Computed values

amorphous SiO₂ with a surface F density of 4.1 nm⁻², RuO4 adsorbed, 1.45 nm² slab cell, gas phase at 10 Pa / transition-state theory on ωB97M-V//r2SCAN+rVV10 (remark: not checked against measurements; one patch of a glass that a learned potential made; the slab has a lower form) / log10 of the equilibrium fractional coverage by the intact molecule at 250 °C, ignoring reactions -7.2
a-Al₂O₃ slab with 7.2 surface OH per nm², MoO2Cl2 adsorbed on a full inhibitor layer of methanesulfonic acid (bound by MeSO3H + OH* → CH3SO3* + H2O; 3.6 per nm²), 1.11 nm² slab cell, gas phase at 10 Pa / transition-state theory on ωB97M-V//r2SCAN+rVV10 (remark: not checked against measurements; one patch of a glass that a learned potential made; the slab has a lower form; with estimated vibrations) / log10 of the equilibrium fractional coverage by the intact molecule at 400 °C, ignoring reactions -6.9
clean (100) surface of TiN, RuO4 adsorbed on a full inhibitor layer of ethanol (bound by EtOH → C2H5O* + ½ H2; 6.7 per nm²), less one molecule per cell,, 1.78 nm² slab cell, gas phase at 10 Pa / transition-state theory on rev-vdW-DF2//r2SCAN+rVV10 (remark: not checked against measurements; with estimated vibrations) / log10 of the equilibrium fractional coverage by the intact molecule at 250 °C, ignoring reactions 0.0
bare Ru(0001), bis(ethylcyclopentadienyl)ruthenium adsorbed on a full inhibitor layer of HCOOH (bound by HCOOH → CHO2* + ½ H2; 7.6 per nm²), less one molecule per cell,, 1.57 nm² cell, gas at 10 Pa / transition-state theory on optB88-vdW//r2SCAN+rVV10 (remark: not checked against measurements; with estimated vibrations) / log10 of the equilibrium fractional coverage by the intact molecule at 250 °C, ignoring reactions -5.6
pristine W(110), MoOCl4 adsorbed on a full inhibitor layer of butanethiol (bound by BuSH → C4H9* + S* + ½ H2; 2.7 per nm²), 1.48 nm² slab cell, gas phase at 10 Pa / transition-state theory on rev-vdW-DF2//r2SCAN+rVV10 (remark: not checked against measurements; the inhibitors move aside, over an unknown barrier; with estimated vibrations) / log10 of the equilibrium fractional coverage by the intact molecule at 400 °C, ignoring reactions -0.2
a-TiO₂ slab with 4.1 surface OH per nm², HfCl4 adsorbed on a full inhibitor layer of butanethiol (bound by BuSH + OH* → C4H9S* + H2O; 2.7 per nm²), less one molecule per cell,, 1.46 nm² slab cell, gas phase at 10 Pa / transition-state theory on r2SCAN+rVV10 (remark: not checked against measurements; one patch of a glass that a learned potential made; with estimated vibrations) / log10 of the equilibrium fractional coverage by the intact molecule at 250 °C, ignoring reactions 0.0
amorphous Si3N4 with 4.3 NH2 and 4.3 NH per nm², carrying the product of N-H* + Ru(EtCp)2 → N-Ru(EtCp)* + EtCpH, H2 adsorbed, 1.16 nm² slab cell, gas phase at 10 Pa / transition-state theory on HSE06-D3(BJ)//r2SCAN+rVV10 (remark: not checked against measurements; one patch of a glass that a learned potential made; the precursor's own reaction is doubtful; the slab has a lower form) / log10 of the equilibrium fractional coverage by the intact molecule at 250 °C, ignoring reactions -7.2
pristine Cu(111), WCl5 adsorbed, 0.88 nm² slab cell, gas phase at 10 Pa / transition-state theory on rev-vdW-DF2//r2SCAN+rVV10 (remark: this method missed its lab check on desorption) / log10 of the equilibrium fractional coverage by the intact molecule at 250 °C, ignoring reactions 0.0